## Ca2Pd3O8 [C2/m]
r2SCAN results
energy of formation: -1.4 eV/atom

## MgZn2O3 [Cmc21]
AMSET without the carriers' screening of phonons (r2SCAN's bands fitted to HSE06's, with spin-orbit coupling) results
mobility of holes at 900 K by AMSET: 1 cm²/(V s)
peak power factor with holes at 900 K by AMSET: 5.3 μW/(cm K²)
Seebeck coefficient with 10¹⁹ holes per cm³ at 900 K by AMSET: 624 μV/K
peak figure of merit with holes at 900 K for an assumed lattice: 0.42
mobility of holes at 900 K by AMSET along the second-best axis: 1 cm²/(V s)
rate at which polar phonons scatter holes in the pure crystal at 900 K: 705.2 per ps

## Ga4GeSb2Se [I-42m]
AMSET without the carriers' screening of phonons (r2SCAN's bands fitted to HSE06's, with spin-orbit coupling) results
mobility of holes at 600 K by AMSET: 128 cm²/(V s)
peak power factor with holes at 600 K by AMSET: 33.9 μW/(cm K²)
Seebeck coefficient with 10¹⁹ holes per cm³ at 600 K by AMSET: 340 μV/K
peak figure of merit with holes at 600 K for an assumed lattice: 1.05
mobility of holes at 600 K by AMSET along the second-best axis: 127 cm²/(V s)
rate at which polar phonons scatter holes in the pure crystal at 600 K: 27.3 per ps

## scheelite SrWO4 [I4_1/a], gap: HSE06, wavelength: 589, thickness: 500
an independent-particle absorption spectrum (r2SCAN, shifted to HSE06's gap) results
calculated height of the onset of absorption above the band gap: 0.16 eV
refractive index at 589 nm: 1.94
birefringence at 589 nm: 0.032
lab value: refractive index = 1.8765 (scheelite, single crystal, at 808 nm, in the basal plane, minimum deviation prism)

## Li4NCl [R-3m]
HSE06 results
remark: with a line 94% as strong at 577 cm⁻¹
frequency of the strongest Raman line in HSE06: 264 cm⁻¹

## ScHfTi2Sb2 [I4mm]
r2SCAN results
ratio of the second-greatest to the greatest of the three principal plasma energies: 0.77
share of sunlight that a flat surface absorbs: 47 %
transmittance of daylight through a film 200 nm thick: 0.00 %
plasmonic quality −ε1/ε2 at 555 nm: 0.00
reflectance at 555 nm: 48 %
contrast of the reflectance between polarisations at 555 nm: 5 points

## SrCa(O2)2 [C2]
AMSET without the carriers' screening of phonons (r2SCAN's bands fitted to HSE06's, with spin-orbit coupling) results
share of polar phonons in the pure crystal's scattering of electrons at 900 K: 98 %
ratio of the best axis's peak power factor with electrons at 900 K by AMSET to the worst axis's at that doping: 6.5
peak power factor with electrons at 900 K by AMSET along the best axis: 7.6 μW/(cm K²)
conductivity with 10¹⁹ electrons per cm³ at 900 K by AMSET: 2 S/cm
mobility with 10¹⁹ electrons per cm³ at 900 K by AMSET: 1 cm²/(V s)

## Yb3Sn5 [Cmcm]
r2SCAN results
bulk modulus: 48 GPa